Crystal	System	Theory	Remark	Result
anatase-type TiO$_2$ with a clean exposed (101) plane	ordered monolayer of the amine C6H7N (R-NH2 → RNH2*, R = phenyl)	r2SCAN+rVV10 on rev-vdW-DF2 geometries	this kind of calculation missed its lab check	optimal packing density among 2.58, 3.45 and 5.17 (lowest energy per molecule) 2.58 molecules/nm²
Au(111) (clean surface)	ordered monolayer of the carboxylic acid C5H10O2 (R-COOH → RCOO* + ½ H2, R = butyl)	optB88-vdW on rev-vdW-DF2 geometries	this kind of calculation missed its lab check; without the herringbone reconstruction	optimal packing density among 3.92, 4.58 and 5.49 (lowest energy per molecule) 5.49 molecules/nm²
adsorbate-free α-Al$_2$O$_3$(0001)	ordered monolayer of the alcohol C10H5F17O (R-OH → RO* + H*, R = 1H,1H,2H,2H-perfluorodecyl, H* on a surface anion)	rev-vdW-DF2	this kind of calculation missed its lab check; at one density or more, a surface atom has sunk, which raises the work function, and another form may be as low	optimal packing density among 2.04, 2.56 and 3.41 (lowest energy per molecule) 2.04 molecules/nm²
bare Cu2O(111)	ordered monolayer of the thiol C6H6S (R-SH → RS* + H*, R = phenyl, H* on a surface anion)	r2SCAN+rVV10 on rev-vdW-DF2 geometries	this kind of calculation missed its lab check; a non-stoichiometric surface may be more stable; at one density or more, the molecules pull a cation off the surface, and may etch it; at one density or more, includes a rearrangement of the surface	packing density with the lower energy per molecule (3.23 vs. 4.84) 3.23 molecules/nm²
pristine m-HfO$_2$($\bar{1}$11)	ordered monolayer of the carboxylic acid C12H22O2 (R-COOH → RCOO* + H*, R = undec-10-enyl, H* on a surface anion)	r2SCAN+rVV10 on rev-vdW-DF2 geometries	this kind of calculation missed its lab check	packing density with the lower energy per molecule (2.29 vs. 4.58) 2.29 molecules/nm²
Mo(110) (clean surface)	ordered monolayer of the thiol C12H23F3S (R-SH → RS* + ½ H2, R = 12,12,12-trifluorododecyl)	optB88-vdW on rev-vdW-DF2 geometries	this kind of calculation missed its lab check	optimal packing density among 3.58, 4.09 and 4.77 (lowest energy per molecule) 4.09 molecules/nm²
Ru(0001) (clean surface)	ordered monolayer of the phosphonic acid C8H19O3P (R-PO(OH)2 → RPO3* + H2, R = octyl)	BEEF-vdW on rev-vdW-DF2 geometries	this kind of calculation missed its lab check	optimal packing density among 3.17, 3.97 and 4.54 (lowest energy per molecule) 3.97 molecules/nm²
bare Cu(111)	ordered monolayer of the phosphonic acid C12H24F3O3P (R-PO(OH)2 → RPO3H* + ½ H2, R = 12,12,12-trifluorododecyl)	r2SCAN+rVV10 on rev-vdW-DF2 geometries	this kind of calculation missed its lab check	optimal packing density among 3.04, 3.64 and 4.55 (lowest energy per molecule) 3.64 molecules/nm²